DFT results

* RhSn4 [P4/nbm]: HSE06 (remark: doubtful: it includes the strain energy of another functional's geometry) formation energy -0.3 eV per atom
* LaNiSnSi (0 0 1) [Cmcm], 4.3 Å thick: r2SCAN density of states within about 0.2 eV of the Fermi level 0.943 states/eV per atom